formula & space group & system & method & remark & surface energy [J/m²] \\
\hline
tetragonal ordered Hg$_{0.25}$Zn$_{0.75}$Se (110) surface & I-42m & - & r²SCAN+rVV10 & - & 0.48 \\
B19 WIr (011) surface & Pmma & - & DFT-r2SCAN & - & 3.08 \\
monoclinic VCrMn$_4$Co$_6$B$_6$ (110) surface & Pm & - & DFT-r2SCAN & - & 3.21 \\
rhombohedral AcAgO$_2$ (01-12) surface & R-3m & - & DFT-r2SCAN & - & 0.55 \\
orthorhombic CsAuHg (110) surface & Pnma & - & DFT-r2SCAN & - & 0.19 \\
zinc-blende CrTe (110) surface & - & - & DFT-r2SCAN & - & 0.25 \\
cubic Ti$_2$MnIn (100) surface & Fm-3m & - & DFT-r2SCAN & perhaps lowered by a distortion & 1.30 \\
orthorhombic YMgZrN$_3$ (011) surface & Cmcm & - & DFT-r2SCAN & perhaps lowered by a distortion & 0.68 \\
monoclinic MnFe$_3$Al (021) surface & P2$_1$/c & - & DFT-r2SCAN & - & 2.09 \\
monoclinic CsRbKAuPb$_3$Sn (110) surface & P2$_1$/m & - & r²SCAN+rVV10 & - & 0.27 \\
monoclinic V$_2$BeP (11-2) surface & P2$_1$/m & - & DFT-r2SCAN & - & 2.04 \\
rock-salt AgBr & Fm-3m & (331) surface & DFT-r2SCAN & - & 0.24 \\
tetragonal Mn$_{11}$Pd$_{21}$ (111) surface & P4/mmm & - & DFT-r2SCAN & - & 1.52 \\
trigonal MgTiWO$_6$ (11-20) surface & P3 & - & DFT-r2SCAN & - & 0.94 \\
monoclinic AlPO$_4$ (10-1) surface & P2 & - & DFT-r2SCAN & may be polar & 1.90 \\
hexagonal Ni$_5$Zn (10-10) surface & P6$_3$/mcm & - & DFT-r2SCAN & - & 2.16 \\